Calculated properties

Formula & Functional & Remark & dNN(Nb) at the step foot [Å] & QTAIM charge at the foot of the step [e] & Magnitude of the Hirshfeld spin moment at the step's foot [μ_B] \\
\hline
a single Ir adatom at a close-packed step of Nb(110) & PBEsol & the adatom is metastable, as it's lower once it enters or rearranges the surface & 2.42 & -1.22 & 0.00 \\